First-principles data

| Formula | Symmetry | Theory | Result |
|---|---|---|---|
| Rb$_2$Co(H$_2$P$_2$O$_7$)$_2$·2H$_2$O | P$\bar{1}$, #2 | r2SCAN+U shifted to the HSE06 gap | index of refraction at 41° to the a-axis for a wavelength of 589 nm 1.52; index of refraction at 49° to the b-axis for a wavelength of 589 nm 1.53; refractive index at 25° from [001] at a wavelength of 589 nm 1.57 |
| LiAcI4 | C2/m | r2SCAN+rVV10 shifted to the HSE06 gap | index of refraction at 13° to the a-axis for a wavelength of 589 nm 2.02; refractive index along the b axis at 589 nm 2.05; refractive index at 15° from [001] at a wavelength of 589 nm 2.10 |
| BaCu2ZrS4 | I222 | r2SCAN shifted to the HSE06 gap | index of refraction along a at a wavelength of 589 nm 2.69; refractive index along the b axis at 589 nm 2.65; RI at 589 nm (along c) 2.78 |
| C$_{17}$H$_{13}$NO | P$\bar{1}$, #2 | r2SCAN+rVV10 shifted to the HSE06 gap | index of refraction at 16° to the a-axis for a wavelength of 589 nm 1.61; index of refraction at 14° to the b-axis for a wavelength of 589 nm 2.13; refractive index at 21° from [001] at a wavelength of 589 nm 2.33 |